Simulation summary

Within HSE, Be on Ga's site next to P on N's site in wurtzite GaN (P63mc) (charge 0, spin 1/2, about Cs symmetry, nucleus: Ga with 4 N at 1.97 to 1.98 Å, 3.14 Å from the atom with the most spin) is found to have a C_Q(⁶⁹Ga) of 7.25 MHz, a nuclear quadrupole coupling asymmetry η of 0.07, a site spin magnetisation (Voronoi-cell integration) of -0.001 electrons, a PAW-sphere s spin population of the atom of -0.001 electrons, a spin-up minus spin-down p occupation in the atom's PAW sphere of 0.001 electrons and an atomic d spin population ρ_d (PAW sphere) of 0.001 electrons.